When a gain peak (mostly the rock of CH3 bonded to N) in the infrared difference spectrum (after less before, reacting groups only, field normal to the surface, 20 cm-1 line width) of the step O-SiMe3* + ZrCp(NMe2)3 → O-Zr(C5H5)(NMe2)2* + SiMe3(NMe2) (earlier: SiMe3(NMe2) binds at O-H and loses NMe2 as HNMe2) on α-cristobalite SiO2(101) surface with 4.9 single silanol groups per nm² (1.6 nm² surface cell) is calculated with r²SCAN+rVV10 (remark: such values missed their lab check in r2SCAN+rVV10; the product may have lower forms), the harmonic frequency ω is 1159 cm-1.